At the r²SCAN level, Pu4SO3F4 in I-42m (remark: doubtful: it includes the strain energy of another functional's geometry) shows a formation energy from the elements of -3.5 eV/atom.

At the r²SCAN level, BaLa2Zn3 in P4/mmm shows a formation energy from the elements of -0.3 eV/atom.

At the GGA-PBEsol level, Ti3Zr3GeSi2 in P-62m, hexagonal shows a formation energy from the elements of -0.8 eV/atom.

According to r2SCAN+rVV10, NbCr2Se2S4 in Cm has a formation energy from the elements of -0.9 eV/atom.

According to rev-vdW-DF2, As2SSe2 in R-3m, rhombohedral has a formation energy from the elements of -0.2 eV/atom.

At the HSE level, Ag4Y4TeSe7 in P3m1, trigonal shows a formation energy from the elements of -1.4 eV/atom.

According to r²SCAN, Lu4Te3SO3 in C2, monoclinic has a formation energy from the elements of -2.5 eV/atom.

According to GGA-PBEsol, CuAg8 in R-3, rhombohedral has a formation energy from the elements of 0.0 eV/atom.